{"formula": "Mg2Ta2Ir3", "sg": "R-3m", "case": "Pt substitutional on Ir (11-fold site), 1 in every 12 substituted", "xc": "rev-vdW-DF2", "N(E) within ~0.4 eV of EF [states/eV per atom]": 0.396}
{"formula": "HfRhAl", "sg": "Pnma", "xc": "r2SCAN-L", "N(E) within ~0.4 eV of EF [states/eV per atom]": 0.490}
{"formula": "Ge3Si", "sg": "R-3", "xc": "HSEsol", "N(E) within ~0.4 eV of EF [states/eV per atom]": 0.135}
{"formula": "Ta5Nb3C4", "sg": "Cm", "case": "W substitutional on Nb (site 1 of 3), 16.7% W doping", "xc": "TPSS", "N(E) within ~0.4 eV of EF [states/eV per atom]": 0.331}
{"formula": "LaCoAs2", "sg": "C2/m", "case": "Cu substitutional on Co, 1 in every 8 substituted", "xc": "r²SCAN", "remark": "doubtful: the cells may differ in a second way, such as a distortion that only some of them made, so their differences needn't come from the stated change", "N(E) within ~0.4 eV of EF [states/eV per atom]": 0.539, "spin polarization near the Fermi level [%]": -5.90, "total spin moment per cell [μ_B]": 8.69}
{"formula": "Ta5Nb3W8", "sg": "Cmm2", "xc": "HSE06", "N(E) within ~0.4 eV of EF [states/eV per atom]": 0.667, "G_VRH [GPa]": 71.97, "Young's modulus E in the Hill approximation [GPa]": 197.6, "Poisson's ratio (Voigt–Reuss–Hill average)": 0.372}
{"formula": "MnCoNi6", "sg": "C2/m", "case": "neutral O at an interstitial site, calculated in a cell of 32 atoms", "xc": "HSE06", "N(E) within ~0.4 eV of EF [states/eV per atom]": 0.256, "spin polarization near the Fermi level [%]": -14.63, "largest atomic spin magnetic moment [μ_B]": 3.870}
{"formula": "TaCo2Al", "sg": "Fm-3m", "case": "Mn substituting for Al, 1 in 8", "xc": "PBEsol", "N(E) within ~0.4 eV of EF [states/eV per atom]": 0.566, "spin polarization near the Fermi level [%]": -0.92, "total spin moment per cell [μ_B]": 19.7, "largest atomic spin magnetic moment [μ_B]": 3.351}
{"formula": "La2CoAl8", "sg": "Cmmm", "xc": "r²SCAN", "N(E) within ~0.4 eV of EF [states/eV per atom]": 0.328}
{"formula": "Ca2RhPt3Si4", "sg": "P-4m2", "xc": "SCAN+rVV10", "N(E) within ~0.4 eV of EF [states/eV per atom]": 0.378}
{"formula": "Sr3Pt4Zn4", "sg": "I-43m", "case": "Ba substitutional on Sr, 16.7% Ba doping", "xc": "r2SCAN+SOC", "N(E) within ~0.4 eV of EF [states/eV per atom]": 0.355}
{"formula": "yttrium tetraboride", "sg": "P4/mbm", "xc": "r²SCAN", "N(E) within ~0.4 eV of EF [states/eV per atom]": 0.106}
{"formula": "Ir8Al7Co", "sg": "Fd-3m", "case": "pair in the far arrangement", "xc": "LDA", "N(E) within ~0.4 eV of EF [states/eV per atom]": 0.456, "spin polarization near the Fermi level [%]": -35.28, "total spin moment per cell [μ_B]": 4.797, "largest atomic spin magnetic moment [μ_B]": 1.629}
{"formula": "RhAu8", "sg": "I4/mmm", "xc": "r²SCAN", "N(E) within ~0.4 eV of EF [states/eV per atom]": 0.538}
{"formula": "Zr3AlC2 MAX phase", "sg": "P63/mmc", "case": "Cd substituting for Zr (6-fold site), 1 in 18", "xc": "HSE12s", "N(E) within ~0.4 eV of EF [states/eV per atom]": 0.245}
{"formula": "BaPt2Zn2", "sg": "I4/mmm", "case": "neutral Ba monovacancy, calculated in a cell of 25 atoms", "xc": "HSE06", "N(E) within ~0.4 eV of EF [states/eV per atom]": 0.286}